First-principles data

Task: estimate the HSE result for an O vacancy close to the interface between SiO$_{2}$ and 4H-SiC(1$\bar{1}$00) (d = 4.6 Å from interface 2 into a-SiO$_{2}$, local coordination 2 × Si) (remark: one site in one model; one charge is only metastable; this method missed its lab check).
Answer: (0/-1) charge transition level above the VBM of 4H-SiC 3.41 eV, 0/-1 transition level below the CBM of 4H-SiC -0.28 eV, trap energy E$_{T}$ − E$_{V}$ for the 0/-1 transition, with respect to the a-SiO$_{2}$ valence band 5.79 eV, trap depth below the conduction band of amorphous SiO$_{2}$, 0/-1 transition 1.68 eV, (-1/-2) charge transition level above the VBM of 4H-SiC 3.84 eV and -1/-2 transition level below the CBM of 4H-SiC -0.70 eV